First-principles data

Within r2SCAN meta-GGA, LaCuTeS in P21/c is found to have a hole polaron effective mass of 0.60 m₀.